DFT results

r²SCAN predicts that BaPt$_{2}$Pb$_{2}$ intermetallic in No. 11 has a volume of 26.1 Å³/atom. r²SCAN predicts that CdZnTe2 in I-42d (no spin) has a density of 5.67 g/cm³ and a cohesive energy of 2.33 eV/atom. HSEsol gives indium niobium oxide (InNbO$_{3}$) in No. 148 a formation energy of -2.19 eV/atom. r²SCAN predicts that tantalum gallium nitride (Ta$_{3}$GaN) in No. 63 has a shear modulus of 108 GPa and a Young's modulus of 283 GPa.